Computed values

r²SCAN+rVV10 run on bare molybdenum(110), reaction MoO2Cl2 → MoOCl2* + O* at a full inhibitor layer of N,N-dimethylaniline (bound by PhNMe2 → C8H10N* + ½ H2; 2.0 per nm²), 1.54 nm² cell (remark: an unconfirmed saddle) finished: shorter reacting Mo-O distance at the transition state = 1.99 angstrom, d_long(Mo-O) of the reacting pairs at the TS = 3.20 angstrom
r²SCAN+rVV10 run on amorphous SiO2 with 4.1 OH/nm², reaction [C2H5O]* + MoO2Cl2 → Cl* + [C2H5O]MoO2Cl at a full inhibitor layer of ethanol (bound by EtOH + OH* → C2H5O* + H2O; 3.4 per nm²), less one molecule per cell,, 1.45 nm² cell (remark: one patch of a glass that a learned potential made; the slab has a lower form) finished: Mo–O distance between the reacting atoms in the transition state = 2.15 angstrom, Cl–Si distance between the reacting atoms in the transition state = 2.59 angstrom, Mo–Cl distance between the reacting atoms in the transition state = 2.56 angstrom, O–Si distance between the reacting atoms in the transition state = 1.76 angstrom
r²SCAN+rVV10 run on amorphous Si3N4 with surface densities of 4.3 NH2 and 4.3 NH per nm², reaction [C2F3O2]* + Mo(CO)6 → [C2F3O2]Mo(CO)5* + CO at a full inhibitor layer of CF3COOH (bound by CF3COOH + NH2* → C2O2F3* + NH3; 3.4 per nm²), 1.16 nm² cell (remark: one patch of a glass that a learned potential made; the slab has a lower form) finished: Mo–O distance between the reacting atoms in the transition state = 2.70 angstrom, Mo–C distance between the reacting atoms in the transition state = 2.85 angstrom
r²SCAN+rVV10 run on amorphous Al2O3 with 7.2 OH/nm², reaction [CH3O3S]* + Mo(CO)6 → [CH3O3S]Mo(CO)5* + CO at a full inhibitor layer of methanesulfonic acid (bound by MeSO3H + OH* → CH3SO3* + H2O; 3.6 per nm²), less one molecule per cell,, 1.11 nm² cell (remark: one patch of a glass that a learned potential made; the slab has a lower form) finished: Mo–O distance between the reacting atoms in the transition state = 2.75 angstrom, Mo–C distance between the reacting atoms in the transition state = 2.89 angstrom
r²SCAN+rVV10 run on TiN(100) (clean surface), reaction [C2H5O]* + Mo(PhEt)2 → [C2H5O]Mo(PhEt)* + PhEt (Mo(PhEt)2 = bis(ethylbenzene)molybdenum) at a full inhibitor layer of ethanol (bound by EtOH → C2H5O* + ½ H2; 6.7 per nm²), less one molecule per cell,, 1.78 nm² cell (remark: an unconfirmed saddle) finished: Mo–O distance between the reacting atoms in the transition state = 3.03 angstrom, transition-state Mo···C separation, minimum of 6 reacting pairs = 3.21 angstrom, rTS(Mo–C), longest of 6 reacting contacts = 5.68 angstrom
r²SCAN+rVV10 run on a-Si2N2O with NH2, OH and NH surface densities of 1.7, 3.4 and 3.4 nm⁻², reaction O-H* + MoCl5 → O-MoCl4* + HCl at a full inhibitor layer of (dimethylamino)trimethylsilane (bound by SiMe3(NMe2) + H* → SiC3H9* + C2H7N; 2.5 per nm²), less one molecule per cell,, 1.18 nm² cell (remark: an unconfirmed saddle; one patch of a glass that a learned potential made; the slab has a lower form) finished: Mo–O distance between the reacting atoms in the transition state = 2.20 angstrom, O–H distance between the reacting atoms in the transition state = 1.04 angstrom, Mo–Cl distance between the reacting atoms in the transition state = 3.20 angstrom, H–Cl distance between the reacting atoms in the transition state = 1.84 angstrom, H–N distance between the reacting atoms in the transition state = 2.55 angstrom